{"formula": "orthorhombic CdSnO3", "sg": "#62", "xc": "r²SCAN", "cell volume per atom [A^3/atom]": 12.1}